DFT results

formula & space group & system & method & remark & E$_{a}$ for F diffusion (perfect lattice, DFT-corrected MLIP-MD) [eV] \\
\hline
KLaF4 & P4/mmm & element: F, temperature: 800, vacancies: 0 & PET-MAD corrected by r2SCAN, by classical dynamics & the mean slope of a curved Arrhenius plot & 0.52 \\